DFT results

monoclinic Ba₆Pt₂N (P2₁/c, #14); DFT (r2SCAN); formation energy -0.61 eV per atom
orthorhombic Mg₃MoN₄ (Pmn2₁, #31); DFT (r2SCAN); bulk elastic modulus 128 GPa
orthorhombic Rb₂PdRh₂S₄ (Fmmm, #69); DFT (r2SCAN); V/N 24.3 Å^3/atom
orthorhombic MnPd₆Cu₅ (Cmmm, #65); DFT (r2SCAN); plasma frequency ωp 5.03 eV; root mean square (RMS) electron velocity on the Fermi surface 7.31 ×10⁵ m/s; product of electrical resistivity ρ and carrier mean free path λ 14.6 ×10⁻¹⁶ Ω m²; minimum plasma frequency 4.93 eV; maximum plasma frequency 5.13 eV; ρ0λ along the best axis 13.9 ×10⁻¹⁶ Ω m²
monoclinic barium hexaselenohypodiphosphate (Ba₂P₂Se₆) (P2₁/c, #14); r2SCAN+rVV10; single-crystal elastic constant C11 47.8 GPa; single-crystal elastic constant C12 20.2 GPa; single-crystal elastic constant C13 25.2 GPa; single-crystal elastic constant C22 30.8 GPa; single-crystal elastic constant C23 24.6 GPa; single-crystal elastic constant C33 48.6 GPa
tetragonal Zr₄RuZn₃ (P4/mmm, #123); DFT (r2SCAN); V/N 18.1 Å^3/atom
tetragonal Cu₃In₃SiSe₈ (P4̄, #81); r2SCAN+SOC; valence-band split-off energy 0.12 eV; valence-band spin splitting 0.00 meV; spin-splitting parameter α of the valence band 0.15 eV Å; conduction band spin-splitting energy 0.00 meV
rhombohedral MgCd₂PuO₆ (R3, #146); r2SCAN shifted to the HSE06 gap; calculated optical absorption onset relative to Eg 0.03 eV; lowest photon energy with direct absorption coefficient α_dir ≥ 10 μm⁻¹ 3.80 eV; direct-transition absorption coefficient α(589 nm) 0.00 per μm; ideal PCE at 0.5 μm absorber thickness (direct transitions only) 6.5 %
tetragonal La₄Zn₂O (I4/mmm, #139); DFT (r2SCAN); lanthanum 5d occupation number per atom 2.3; occupied La 5d band centre relative to EF -1.54 eV; lanthanum 4f occupation number per atom 0.1; occupied La 4f band centre relative to EF -1.82 eV; zinc 3d occupation number per atom 9.9; occupied Zn 3d band centre relative to EF -7.25 eV
MoAl5 (P321); DFT (r2SCAN); ε″ (interband, 3 eV) 26; ε″ (interband, 5 eV) 14
trigonal ytterbium oxyselenide (Yb₂O₂Se) (P3̄m1, #164); DFT (r2SCAN); μ0M 0.25 T; spin polarization ratio at the Fermi level -84 %
trigonal FrVMo₂O₈ (P3̄m1, #164); r2SCAN+U; magnetization M 0.00 Bohr magnetons per atom
Ba2IrAgN (P4/mmm); r2SCAN+rVV10; nitrogen 2p occupation number per atom 4.2; occupied N 2p band centre relative to EF -4.75 eV
monoclinic Rh₂Ir₃S₈ (C2/m, #12); DFT (r2SCAN); Fermi-level density of states 0.47 per eV per atom
tetragonal cobalt chromate (CoCrO₄) (I4₁md, #109); r2SCAN+U; EFG tensor eigenvalue Vzz for Co -3.51 ×10²¹ V/m²; asymmetry parameter η of the Co EFG tensor 0.46; abs(CQ) for Co 35.6 MHz; highest NQR transition frequency for Co 7.47 MHz; EFG tensor eigenvalue Vzz for Cr -5.86 ×10²¹ V/m²; asymmetry parameter η of the Cr EFG tensor 0.54
monoclinic Cu₅ZnGe (C2/c, #15); DFT (r2SCAN); real part of the relative permittivity at 633 nm -11; ε2 at 633 nm 13
CuAu2ZnAl (P21/m); DFT (r2SCAN); ε″ (interband, 0.5 eV) 76; ε″ (interband, 0.75 eV) 57; ε″ (interband, 1 eV) 50; ε″ (interband, 1.25 eV) 37; ε″ (interband, 1.5 eV) 28; ε″ (interband, 2 eV) 19
cubic Ni₄PtIn (F4̄3m, #216); DFT (r2SCAN); ε″ (interband, 3 eV) 10; ε″ (interband, 5 eV) 5.4
trigonal Ca₂YSe₃ (P3̄m1, #164); r2SCAN+rVV10; absorption cross section per particle volume (C_abs/V) for a small sphere immersed in water, 400 to 700 nm 5.1 μm²/μm³; absorption cross section per particle volume (C_abs/V) for a small sphere immersed in water, 700 to 1350 nm 27 μm²/μm³
C10H6Te2 (P-1); hybrid DFT (HSE06); calculated bandgap 2.61 eV
orthorhombic CaPd₂Al₅ (Immm, #71); DFT (r2SCAN); hyperbolic spectral bandwidth Δ(ħω) 0.00 eV; average interband ε₂ between 800 and 2500 nm 36
monoclinic SrCa₅Mn₄Ga₂O₁₆ (Pm, #6); r2SCAN+U; single-crystal elastic constant C46 -0.2 GPa
hexagonal UReB₃ (P6₃/mmc, #194); DFT (r2SCAN); magnitude of the U spin magnetic moment with spin-orbit coupling 0.06 μ_B
hexagonal ScHfB₄ (P6/mmm, #191); DFT (r2SCAN); single-crystal elastic constant C11 576 GPa; single-crystal elastic constant C12 49.4 GPa; single-crystal elastic constant C13 86.9 GPa; single-crystal elastic constant C33 425 GPa; single-crystal elastic constant C44 227 GPa
rhombohedral Mn₂SeBr₂ (R3̄m, #166); r2SCAN+rVV10; distance between the nearest manganese and bromine atoms 2.68 Å; distance between the nearest manganese and selenium atoms 2.71 Å
monoclinic Tl₂Cu₂ThSe₄ (C2/m, #12); r2SCAN+rVV10; distance between the nearest copper and selenium atoms 2.46 Å; distance between the nearest thorium and selenium atoms 2.90 Å; distance between the nearest thallium and selenium atoms 3.22 Å
hexagonal LaAgAl (P6̄2m, #189); DFT (r2SCAN); absorption cross section per particle volume (C_abs/V) for a small sphere immersed in water, 400 to 700 nm 17 μm²/μm³; absorption cross section per particle volume (C_abs/V) for a small sphere immersed in water, 700 to 1350 nm 4.7 μm²/μm³
orthorhombic CsReBrCl₃ (Ama2, #40); r2SCAN+rVV10 shifted to the HSE06 gap; long-wavelength refractive index 2.20; optical dielectric constant 4.86; refractive index at 589 nm 1.76; zero-frequency electronic birefringence Δn(0) 0.187; Δn(589 nm) 0.606; lowest photon energy with direct absorption coefficient α_dir ≥ 1 μm⁻¹ 1.87 eV
YZnIn2 (P4/mmm); DFT (r2SCAN); bulk elastic modulus 67 GPa
monoclinic Y₂NBr₂Cl (C2/m, #12); r2SCAN+SOC; valence-band spin splitting 0.00 meV; spin-splitting parameter α of the valence band 0.00 eV Å; conduction band spin-splitting energy 0.00 meV; spin-splitting parameter α of the conduction band 0.00 eV Å
trigonal YCo₂ZnGe₂ (P3̄m1, #164); DFT (r2SCAN); V/N 15.5 Å^3/atom
monoclinic Li₄Yb₃Ge₂N₆ (C2/m, #12); DFT (r2SCAN); formation energy -0.76 eV per atom